optB86b-vdW predicts that the hafnium tin oxide HfSn₃O₈ [Cmmm, No. 65] has a volume of 11 Å³ per atom. DFT (PBE) predicts that SSeZn₂ [P3m1, No. 156] (at 2 GPa) has a lattice constant a of 3.908 Å, a lattice constant c of 12.81 Å, a density of 4.738 g/cm³, a mean distance to the nearest neighbour of 2.375 Å, a shortest distance from Se to its first shell of neighbours of 2.424 Å and a longest distance from Se to its first shell of neighbours of 2.462 Å. PET-OMat-S (machine-learned potential) gives Al₃In₃N₄P₂ [Cm, No. 8] (remark: without LO-TO splitting) a top optical phonon of 706 cm⁻¹. DFT (PBEsol) gives the zirconium tungsten carbide ZrWC₂ [P6̄m2, No. 187] ((0001) biaxial strain, ε = +2.4%) a volume of 12 Å³ per atom.